Task: estimate the HSE06+D3(BJ) result for Hf2 Te9 Ti1 (P-1) (remark: doubtful: it includes the strain energy of another functional's geometry).
Answer: energy of mixing ΔE_mix (reference states: HfTe3 and TiTe3, both in space group P21/m) 6.187 meV per atom

Q: What does SG4 give for ordered Hf0.5Ti0.5Te3 (P1) (remark: doubtful: it includes the strain energy of another functional's geometry)?
A: The energy of mixing ΔE_mix (reference states: HfTe3 and TiTe3, both in space group P21/m) is 4.954 meV per atom.

Q: What does PET-OMat-S (machine-learned potential) give for HfTi5Te18 (P1) (remark: doubtful: it includes the strain energy of another functional's geometry)?
A: The energy of mixing ΔE_mix (reference states: HfTe3 and TiTe3, both in space group P21/m) is 2.157 meV per atom.